Computed values

Formula & System & Method & Remark & Result \\
\hline
bare TiN(100) & reaction [C6H9]* + RuO4 → [C6H9]O2RuO2* at a full inhibitor layer of 1-hexyne (bound by BuCCH → C6H9* + ½ H2; 5.6 per nm²), 1.78 nm² cell & r2SCAN+rVV10 & not checked against measurements; its electronic state is in doubt; other bonds change too; the top may be a constrained point on the way into the layer & transition-state energy relative to the separated reactants -0.69 eV \\
amorphous SiO$_{2}$ surface with an OH density of 4.1 nm⁻² & reaction O-H* + MoCl5 → O-MoCl4* + HCl at a full inhibitor layer of (dimethylamino)dimethyl(3,3,3-trifluoropropyl)silane (bound by SiMe2(C2H4CF3)(NMe2) + H* → SiC5H10F3* + C2H7N; 2.1 per nm²), at a gas pressure of 10 Pa, in a 1.45 nm² simulation cell & transition-state theory on HSE06-D3(BJ)//r2SCAN+rVV10 & not checked against measurements; an unconfirmed saddle; one patch of a glass that a learned potential made; the slab has a lower form; with estimated vibrations & Arrhenius activation energy referenced to the adsorbed state at 400 °C 1.13 eV; log10 of the forward rate constant from the adsorbed state (s⁻¹) at 400 °C 3.7; lg(k$_{rev}$/s⁻¹), T = 400 °C 11.2; log10 of the reaction probability at 400 °C -8.8 \\